Compound  Space group  System  Functional  Remark  Result
hydroxylated wurtzite ZnO(0001), with 5.6 bridging OH per nm²  -  C atom (bonded to 3 H and C) of intact adsorbed EtSH, coverage 0.92 per nm²  r2SCAN on r2SCAN+rVV10 geometries  the slab has an unscreened polarization field; at best metastable, as a reacted form is lower; a bond of the surface opens  net Bader charge of the carbon atom in the ground state 0.04 e; Bader atomic charge q(C) in the core-hole final state, hole charge counted -1.12 e; gain in QTAIM electron population of the adsorbate due to the core hole (exaggerates the charge transfer) 0.14
oxidative attack of H2O2 on the Ga–As bond of the Ga(OH)2(H2O)–AsH2 cluster model of GaAs in water  -  multistep oxidation in 1 M etchant with 6 extra explicit solvent waters  LC-ωPBE-D3(BJ)/SMD//B3LYP-D4  this method missed its lab check; the metal has fewer neighbors than in many solids, so may react far more easily than its film; the metal may hold too few waters; ωB97M-V's barriers on metals are below measured ones  ΔG‡(25 °C, largest rise from reactants or any earlier minimum) 141.4 kJ/mol; log10 of the reaction rate per bond in 1/s from the Eyring equation at 25 °C with 1 M etchant -12.0
OH-terminated anatase TiO2(001) with 4.7 terminal OH groups per nm²  -  reaction O-H* + O-Ti(NEtMe)3* → (O)2Ti(NEtMe)2* + HNEtMe (later ligand exchange; following O-H* + Ti(NEtMe)4 → O-Ti(NEtMe)3* + HNEtMe; the grafted Ti is bonded to one O of the surface), 1.28 nm² slab cell  HSE06-D3(BJ)//r2SCAN+rVV10  r2SCAN+rVV10 missed its lab check on barriers; may be largely strain; the forward barrier counts from a state in which a bond has already changed; the starting surface has a lower form  forward barrier from an intermediate state 0.20 eV; reverse barrier from an intermediate 0.34 eV; overall energy barrier including desorption (largest rise from any state to a later one) 0.31 eV
dissociation of adsorbed CH3CH into CH2CH* and H* on Al-terminated NiAl(100)  -  -  RPBE//rev-vdW-DF2  -  forward activation barrier from the adsorbed reactant 1.13 eV
in-plane Ag diffusion at the Rh(111)/TiN(111) coincidence interface (Ti-terminated TiN)  -  16:13 coincidence cell, rotation angle 13.9°, TiN strained by -0.4% and -0.4%  r2SCAN  this method missed its lab check; an idealized interface; metastable, as the host can rebuild around the defect  energy of the segregated solute minus that at its most stable site in bulk Rh -0.35 eV
SiH3 adsorbed on the CO-precovered (3.4 nm⁻²), Co/Si-terminated CoSi(100) surface  -  simulation cell of 1.17 nm² in the surface plane  RPBE//rev-vdW-DF2  the same calculation in rev-vdW-DF2 missed its lab check on clean surfaces  formation energy referenced to gas-phase SiH4 and H2 -0.71 eV; adsorption energy relative to that on the clean surface (positive = destabilized) -0.05 eV
amorphous In-Zn oxide (In:Zn = 2:1)  -  O atom (bonded to 3 In and 1 Zn at 1.96 to 2.37 Å), defect-free, quenched sample 6  LAK on r2SCAN geometries  such values missed their lab check; a learned potential made the glass  ¹⁷O QCC (C_Q) 3.82 MHz
cubic Mo3Si  Pm-3n  Pt replacing Si  r2SCAN  -  net Bader charge of platinum -1.43 e; local magnetic moment on Pt 0 Bohr magnetons; relaxation volume 4.2 Å3; d_min(Pt-Mo) 2.76 Å
cubic Ag  Fm-3m  (110)[001] shear loading, all other σij = 0  r2SCAN  past the first instability in r2SCAN  shear stress (true) at 17.5% applied shear strain 6.32 GPa; shear stress (true) at 21% applied shear strain 6.87 GPa; shear stress (true) at 23% applied shear strain 6.93 GPa; shear stress (true) at 24.5% applied shear strain 6.91 GPa; shear stress (true) at 26.2% applied shear strain 6.75 GPa; shear stress (true) at 28% applied shear strain 6.46 GPa
hydroxylated monoclinic HfO2(-111) surface (2.3 terminal OH/nm², 2.3 bridging OH/nm²)  -  Ta atom (in C16H40N4Ta; bonded to 4 N, and to O of the surface) of reacted Ta(NtBu)(NEt2)3 (turned into C16H40N4Ta (with H from the slab, on O)), adsorbate coverage of 0.57 per nm²  HSE06 ΔSCF on r2SCAN+rVV10 geometries  its lab check passed, but had no case like this; its calibration, in a metal, may not carry over; other products may be lower; less sure for a transition metal in a compound  Ta 4f7/2 BE (vs. E_vac of the adsorbate-free surface, one-point calibration to experiment) 29.16 eV
amorphous mixed oxide of indium, gallium and zinc in the atomic proportions 3:1:1  -  O atom (bonded to 3 In and 1 Zn at 2.16 to 2.27 Å), defect-free, melt-quenched sample 7  r2SCAN with semicore states  such values missed their lab check; a learned potential made the glass  ¹⁷O QCC (C_Q) 2.14 MHz
gaseous CeC16H36O4, the monomer of Ce2(OtBu)8  -  from the solid, SG P21/c, 2 formula units in the primitive cell  rev-vdW-DF2  -  permanent dipole moment 0.36 D
CH3O adsorbed on Ru(10-15) precovered with 1.8 acac per nm²  -  1.69 nm² cell, acac: acetylacetonate  optB88-vdW//rev-vdW-DF2  the same calculation in rev-vdW-DF2 missed its lab check on clean surfaces; the clean surface's cell may differ in width  adsorption energy relative to that on the clean surface (positive = destabilized) -0.17 eV
wurtzite AlN  -  Co replacing Al, charge 0, spin 2, about Cs symmetry, nucleus: Co with 4 N at 1.93 to 1.96 Å, part of the defect and with the most spin  PBEsol on HSE06 geometries  not a gapped ground state in this method  atomic spin population (Voronoi partitioning) 2.737 electrons
monoclinic Ga2O3  -  Mo replacing Ga, gallium site having 6 oxygen neighbours, mean distance 2.00 Å, excess of spin-up over spin-down worth 1 μB at charge +2 and 2 μB at charge +1  HSE06 + one-dimensional multiphonon theory  from an extrapolated curve; other routes probably dominate; depends on where the coupling is taken; such values missed their lab check badly, and real capture can be far faster  σn(T = 300 K) for direct multiphonon capture of an electron at a defect of charge +2 2.1e-17 cm²; σn(T = 150 K) for direct multiphonon capture of an electron at a defect of charge +2 1.4e-17 cm²; σn(T = 450 K) for direct multiphonon capture of an electron at a defect of charge +2 4.6e-17 cm²; direct multiphonon rate coefficient for electron capture at T = 300 K into the defect with initial charge q = +2 4.6e-10 cm³/s; thermal activation energy of σn near 300 K, electron capture at q = +2 0.04 eV
ordered Hf0.5Zr0.5O2  Pc  complex of Y replacing Zr and H in an interstitial position, atomically ordered alloy, global-minimum geometry for each charge state q  DD-r2SCAN  not checked against measurements  (2-/0) defect level above the top of the valence band 4.41 eV; d(ET − EV)/dp, 0/-2 level 6 meV/GPa; pressure coefficient of EC − ε(0/-2) 8 meV/GPa
α-cristobalite SiO2(101) with 4.9 single silanols per nm²  -  reaction Ga-O-H* + SiMe3(NMe2) → Ga-O-SiMe3* + HNMe2 (next cycle's ligand exchange; following O-H* + GaMe3 → O-GaMe2* + CH4 and then O-GaMe2* + H2O → O-GaMe(OH)* + CH4 and then O-GaMe(OH)* + H2O → O-Ga(OH)2* + CH4; the grafted Ga is bonded to one O and one OH of the surface), 1.63 nm² cell  HSE06-D3(BJ)//r2SCAN+rVV10 with a ωB97M-V cluster correction  not checked against measurements; the starting surface has a lower form  ΔE from infinitely separated reactants to infinitely separated products -0.75 eV; ΔE (separated reactants → adsorbed products, before desorption) -1.17 eV; desorption energy of the gaseous byproduct 0.41 eV
complex of one nitrogen vacancy and 2 hydrogen atoms near the interface of Si3N4 on Si(001)  -  3.7 Å into the a-Si3N4 from interface 1  HSE06  one site in one model; this method missed its lab check  isotropic Si-29 hyperfine coupling constant of the atom with the largest spin density, charge state 0 -698.6 MHz
h-BN  P63/mmc  Al on B's site next to Si on B's site, at the measured lattice, charge +1, atom: N with 1 B at 1.41 Å, 1 Si at 1.63 Å and 1 Al at 1.77 Å, 1.6 Å from the defect  HSE06 ΔSCF on r2SCAN geometries  such values missed their lab check  N 1s binding energy shift with respect to the pristine bulk -0.36 eV
otherwise H-passivated Si(001)-(2×1) surface  -  band of the bend of GeH bonded to three Si (2 modes per cell) at the reacting site before the step Br* + H* → HBr(g) (at neighbouring atoms of two dimers in one row (Ge-Br and Ge-H)), lateral cell size 2.4 nm²  PBEsol  -  intensity-weighted ⟨ν̃_harm⟩ 535 cm^-1
trigonal Ta2N  P-31m  Os replacing Ta  RPBE on r2SCAN geometries  not checked against measurements  Os impurity formation energy, referenced to bulk Os and bulk Ta 2.75 eV
MoSi2 thermal ALD using MoCl4 first, Si2Cl6 second and H2 third, on the Mo/Si-terminated tetragonal MoSi2(110) substrate  -  doses: 10 Pa for 2 s then 100 Pa for 10 s then 100 Pa for 10 s, with 5 s purges  a mean-field microkinetic model on RPBE//rev-vdW-DF2 (worse than guessing on published processes)  this model missed its lab check; some by-products' volatility is assumed; a dose's limit may be the assumed depth at some temperatures  T_low of the atomic layer deposition window, scanned from 50 to 400 °C 150 °C; highest temperature of the ALD window, scanned from 50 to 400 °C 400 °C
2×1 dimer-reconstructed (100) face of Si0.5Ge0.5, with one H bonded to each dimer atom, once it has adsorbed 6.5 × 10¹⁴ O cm⁻²  -  removal of one surface atom as SiO(g), lateral cell area of 1.23 nm²  HSE06//r2SCAN+rVV10  not checked against measurements; a rebuilt layer, which a real surface needn't reach; an upper bound; one random arrangement of the alloy  ΔE_removal at the most favorable site found, with any ligands drawn from the surface 4.96 eV
bare InP(110) surface  -  band of the antisymmetric deformation of CH3 bonded to Si (mixed with the antisymmetric deformation of CH3 bonded to N; 7 modes per cell) at the reacting site after the step SiMe3(NMe2) → SiMe3* + NMe2*, lateral cell size 1.5 nm²  r2SCAN+rVV10  not checked against measurements; the product may have lower forms  infrared intensity per cell for polarization perpendicular to the surface 5.2 km/mol
Al7BN8  Cm  C on N's site, an ordered alloy, on the 2a site with 1 B + 3 Al neighbours at a mean 1.83 Å  HSE06  -  shortest C–N bond length, q = +5 1.16 Å; off-centre displacement of the C atom at charge +5 2.51 Å
(V_O + N) near the interface of Al0.25Ga0.75N(0001) with overlying Al2O3  -  1.1 Å into amorphous Al2O3 from interface 2 (N face, (000-1), of Al0.25Ga0.75N)  r2SCAN  one site in one model; the defect moves or rebonds away from this site; not checked against measurements  passivation energy ΔE_pass w.r.t. molecular N2 at EF − E_VBM = Eg/2 in Al0.25Ga0.75N (< 0 if exothermic) -1.37 eV; ΔEr of passivation by NH3 releasing 3/2 H2 (ΔEr < 0 exothermic), EF = midgap of Al0.25Ga0.75N -0.38 eV
monoclinic ZrO2  -  Cr replacing Zr, charge 0, spin 1, about C1 symmetry, nucleus: Zr with 7 O at 2.04 to 2.28 Å, 3.1 Å from the atom with the most spin  PBEsol on HSE06 geometries  -  atomic spin population (Voronoi partitioning) 0.008 electrons
ζ-Nb2O5  -  Bi replacing Nb  r2SCAN with HSE06 band edges + a polaron self-interaction correction  spin-orbit coupling matters here, and is left out; the host's gap is unsure; the carriers probably lie mostly on the host's atoms  (0/1+) defect level above the top of the valence band 0.70 eV; (0/1+) defect level below the bottom of the conduction band 3.36 eV
substitutional La on the Hf site in amorphous Hf41Si11N48  -  averaged over sites  r2SCAN  not checked against measurements; a learned potential made the glass; some hops end in hardly any well; sites were chosen for an easy hop of the host's atom  vacancy-mediated migration barrier into an adjacent Hf vacancy 1.19 eV; activation energy of the vacancy hop relative to that of Hf itself (difference in barriers minus vacancy binding) -1.35 eV
4H-SiC  -  complex of Ti replacing Si and the C self-interstitial, most stable configuration of each charge state  r2SCAN  not checked against measurements  lowest eigenvalue of the elastic dipole tensor in charge state 0 (positive for lattice expansion) 8.4 eV; intermediate eigenvalue of the elastic dipole tensor in charge state 0 (positive for lattice expansion) 20.1 eV; largest eigenvalue of the defect force-dipole tensor at charge 0 (positive when the defect expands the lattice) 37.4 eV
gas-phase dissociative electron attachment e⁻ + Pd(NH2)(hfac) → Pd(hfac)⁻ + NH2  -  hfac: hexafluoroacetylacetonato  ωB97M-V//ωB97X-D3(BJ)  not checked against measurements  thermodynamic threshold energy at 0 K 0.14 eV
reaction Si3H8* → SiH3SiH2* + SiH3* on Si-terminated PtSi(011) (axes b < a < c) precovered with 5.1 F per nm²  -  simulation cell of 1.58 nm² in the surface plane  r2SCAN+rVV10//rev-vdW-DF2  the same calculation in rev-vdW-DF2 missed its lab check on clean surfaces' barriers; it may split as it lands; the barrier may be too high, as the path starts above the reactants' lowest state; the surface itself rearranges; the layer rearranges into a higher form than its reference, and a lower one may exist  forward activation barrier from the adsorbed reactant 3.78 eV